Pt$_2$CuIn (I4/mmm)
functional: r²SCAN
formation energy from the elements: -0.44 eV atom⁻¹

CoPdSi (P4/nmm), (100) surface, 7.0 Å film
functional: HSE
density of states within about 0.2 eV of the Fermi energy: 0.317 states/eV per atom

Sc$_4$Zn$_3$Al (R-3m), neutral antisite Zn on the Sc sublattice (ZnSc) (8-fold site), 32-atom cell
functional: GGA-PBEsol
density of states within about 0.4 eV of the Fermi energy: 0.745 states/eV per atom

Ag$_2$PdSn (11-20) surface (P-6m2), 4.5 Å film
functional: HSE
remark: doubtful
density of states within about 0.2 eV of the Fermi energy: 0.283 states/eV per atom

GaAl$_4$P$_2$As$_3$ (R3m), neutral As vacancy defect (VAs) (site 3 of 3), 70-atom cell, from the pure elements
functional: GGA-PBEsol
remark: doubtful: this method may have relaxed the cell to another structure than the given one
formation energy E$_f$: 3.34 eV

H$_2$MoO$_3$Cl$_2$ (Pmn2$_1$), Ta-for-Mo substitution (TaMo), 1 in 4
functional: HSE
remark: doubtful
computed largest eigenvalue gap in the neighborhood of the Fermi level: 1.904 eV

Pb2SeTe (I41/amd), (100) surface, 9.4 Å film
functional: HISS
remark: doubtful: it includes the strain energy of another functional's geometry
surface formation energy: 0.23 J m⁻²

BeP$_2$ (beryllium diphosphide) (P2$_1$/c), (001) face, 3.4 Å film
functional: PBEsol+D3(BJ)
computed smallest direct gap: 0.986 eV